[r2SCAN+rVV10] 47La₂O₃–28.8HfO₂–19.7MgO–4.5Al₂O₃ glass (mol%) (remark: a learned potential made the glass): density = 6.439 g/cm³, Young's modulus = 89.4 GPa, mean coordination of the cations = 6.11, mean bond length = 2.329 Å, formation energy = -3.60 eV/atom
[r2SCAN+rVV10] amorphous Zr50Si37Ti13 oxide (remark: a learned potential made the glass): density = 3.928 g/cm³, Young's modulus = 99.2 GPa, mean coordination of the cations = 5.27, mean bond length = 1.957 Å, formation energy = -3.32 eV/atom
[r2SCAN+rVV10] amorphous Zr71Ta29 oxide (remark: a learned potential made the glass): density = 6.240 g/cm³, Young's modulus = 117 GPa, mean coordination of the cations = 6.28, mean bond length = 2.091 Å, formation energy = -3.45 eV/atom
[r2SCAN+rVV10] amorphous Si61Y39 oxynitride with 45% N (remark: a learned potential made the glass): density = 3.872 g/cm³, Young's modulus = 132 GPa, mean coordination of the cations = 4.91, mean bond length = 2.029 Å, formation energy = -2.44 eV/atom
[r2SCAN+rVV10] 70.1SiO₂–22.7B₂O₃–7.1Al₂O₃ glass (mol%) (remark: a learned potential made the glass): density = 2.103 g/cm³, Young's modulus = 47.0 GPa, mean coordination of the cations = 3.66, mean bond length = 1.562 Å, formation energy = -2.83 eV/atom
[r2SCAN+rVV10] 93HfO₂–7TiO₂ glass (mol%) (remark: a learned potential made the glass): density = 9.080 g/cm³, Young's modulus = 136 GPa, mean coordination of the cations = 6.36, mean bond length = 2.097 Å, formation energy = -3.69 eV/atom
[r2SCAN+rVV10] 85.1SiO₂–6.4Al₂O₃–8.5CaO glass (mol%) (remark: a learned potential made the glass): density = 2.351 g/cm³, Young's modulus = 70.4 GPa, mean coordination of the cations = 4.16, mean bond length = 1.732 Å, formation energy = -3.02 eV/atom
[r2SCAN+rVV10] amorphous Al55Hf24Si21 oxynitride with 28% N (remark: a learned potential made the glass): density = 4.841 g/cm³, Young's modulus = 148 GPa, mean coordination of the cations = 4.64, mean bond length = 1.895 Å, formation energy = -2.68 eV/atom
[r2SCAN+rVV10] 27.4Al₂O₃–48.4ZrO₂–24.2HfO₂ glass (mol%) (remark: a learned potential made the glass): density = 5.647 g/cm³, Young's modulus = 156 GPa, mean coordination of the cations = 5.82, mean bond length = 2.021 Å, formation energy = -3.50 eV/atom
[r2SCAN+rVV10] 59Ta₂O₅–41Bi₂O₃ glass (mol%) (remark: a learned potential made the glass): density = 8.196 g/cm³, Young's modulus = 67.2 GPa, mean coordination of the cations = 5.73, mean bond length = 2.122 Å, formation energy = -2.49 eV/atom
[r2SCAN+rVV10] 29In₂O₃–36.1SiO₂–19.4SnO₂–15.5WO₃ glass (mol%) (remark: a learned potential made the glass): density = 5.639 g/cm³, Young's modulus = 87.8 GPa, mean coordination of the cations = 5.12, mean bond length = 1.986 Å, formation energy = -2.18 eV/atom
[r2SCAN+rVV10] 22.7Ta₂O₅–42.9HfO₂–27GeO₂–7.4WO₃ glass (mol%) (remark: a learned potential made the glass): density = 7.162 g/cm³, Young's modulus = 89.2 GPa, mean coordination of the cations = 5.48, mean bond length = 1.974 Å, formation energy = -2.92 eV/atom